- the aqueous cleavage of the Si-Si bond of Si(SiH3)(OH)2-SiH3 (a cluster model of silicon) by F⁻, 4 further explicit waters, etchant at 1 mol/L, associative path: r²SCAN-D4/SMD//B3LYP-D4 (remark: this method missed its lab check; in ωB97M-V/SMD it lies below a neighboring minimum, so is no barrier from that side) relative Gibbs energy of the third transition state (hydrogen transfer, 25 °C, separated reactants = 0) 7.2 kJ/mol
- water-induced Si–N bond scission in aqueous SiF3-N(CH3)2 (a molecular model of SiCN), 3 further explicit waters, in pure water, associative path: r²SCAN-D4/SMD//B3LYP-D4 (remark: this method missed its lab check; in ωB97M-V/SMD it lies below a neighboring minimum, so is no barrier from that side) relative free energy of TS3 (2 H transfers, 25 °C, isolated reactants = 0) 6.2 kJ/mol
- hydrolytic scission of the Si–O linkage of Si(NH2)(OH)2-OSiH3, a molecular model of silicon oxynitride, facilitated by H3PO4 in aqueous medium, 3 further explicit waters, etchant at 1 mol/L, associative path: LC-ωPBE-D3(BJ)/SMD//B3LYP-D4 (remark: this method missed its lab check; no saddle was found, so a constrained structure stands in for it) free energy of the third transition state (Si-O bond breaking with hydrogen transfer) with respect to the isolated reactants at 25 °C 31.8 kJ/mol
- aqueous cleavage of the Si-Si bond of SiHF-Si on an edge of a ten-atom silicon cage capped with H, as on a (100) face (a cluster model of silicon), by F⁻ with NH4⁺, 3 further explicit waters, etchant at 1 mol/L, its parts already together, associative path: r²SCAN-D4/SMD//B3LYP-D4 (remark: this method missed its lab check; in ωB97M-V/SMD it lies below a neighboring minimum, so is no barrier from that side) Gibbs free energy of TS3 (Si-O bond formation) relative to the separated reactants at 25 °C 59.6 kJ/mol